Simulation summary

Q: What does MACE-MPA-0 (machine-learned potential) give for the strontium gold antimonide SrAuSb (P6̄m2) (uniaxial strain ∥ [112̄0]: +0.8%)?
A: The lowest optical phonon at the zone centre (negative if imaginary) is 27.88 cm⁻¹.

Task: estimate the PET-OMAD-S (machine-learned potential) result for AgCu2AsTe4 (I-42m) (-1.6% biaxial strain in the (001) plane).
Answer: lowest optical phonon at the zone centre (negative if imaginary) 30.62 cm⁻¹

Task: estimate the DFT (PBEsol) result for CuHg2GaTe3S (Cm) (+3.6% biaxial strain in the (001) plane, other dimensions held).
Answer: lowest optical phonon at the zone centre (negative if imaginary) 32.03 cm⁻¹

Q: What does MACE-MPA-0 (machine-learned potential) give for intermetallic WMoRhAl₉ (P312)?
A: The lowest optical phonon at the zone centre (negative if imaginary) is 92.49 cm⁻¹.

Q: What does DFT (PBEsol) give for KRb3Ag4Se4 (I4mm) (+1.8% shear strain between [001] and [110])?
A: The lowest optical phonon at the zone centre (negative if imaginary) is 30.79 cm⁻¹.

Q: What does DFT (PBEsol) give for L10 VPt?
A: The lowest optical phonon at the zone centre (negative if imaginary) is 175.1 cm⁻¹.

Q: What does DFT (PBEsol) give for Cs₂SeI₄ (I4/mmm) (ε_biax = -3% in the (001) plane)?
A: The lowest optical phonon at the zone centre (negative if imaginary) is 11.85 cm⁻¹, the mean electronic relative permittivity is 4.438 and the long-wavelength refractive index (mean over directions) is 2.107.

Task: estimate the DFT (r2SCAN) result for intermetallic BaCdAg₂Zn (F222).
Answer: lowest optical phonon at the zone centre (negative if imaginary) 48.47 cm⁻¹